Mo4AlN5 (space group #8) / DFT (r2SCAN) / ρ: 8.04 g/cm³ / signed distance to the hull of all other phases (positive above): 223 meV atom⁻¹ / cohesion energy: 5.55 eV/atom / electronic density of states at the Fermi level N(EF): 0.16 per eV per atom
ReCaO3 (space group #62) / DFT (r2SCAN) / modulus of rigidity: 84 GPa / Young's modulus: 221 GPa
Fe2Zn4MgO8 (space group #160) / r2SCAN+U / incompressibility: 147 GPa
TaHf4BC4 (space group #87) / DFT (r2SCAN) / volume per atom: 12 Å3/atom
Zr3N4 (trizirconium tetranitride) (space group #12) / r2SCAN, harmonic / minimum optical phonon frequency at q = 0 (r2SCAN, imaginary given as negative): 108 cm⁻¹ / r2SCAN wavenumber of the highest optical mode at Γ excluding the non-analytical term: 737 cm⁻¹ / ω_min at cell-doubling q-points (r2SCAN, negative if imaginary): 67 cm⁻¹ / r2SCAN imaginary soft-mode frequency (most negative value, 0 if none): 0 cm⁻¹ / ω_max (r2SCAN): 763 cm⁻¹ / average phonon frequency (r2SCAN): 371 cm⁻¹
ZnKP (space group #194) / hybrid DFT (HSE06) / calculated minimum direct energy gap: 1.77 eV
orthorhombic CoMnSi, double counting: fixed, bands: pbesol, kelvin: 600 / PBEsol+DMFT at 600 K with a fixed double counting, paramagnetic / Eg (DMFT, paramagnetic): 0.0 eV / DMFT persistent local moment: 2.95 μB / instantaneous on-site magnetic moment m_inst (DMFT): 3.23 μB
Mn2HgGa (space group P4/mmm), (102) surface / DFT (r2SCAN) / surface energy per unit area: 0.9 J m-2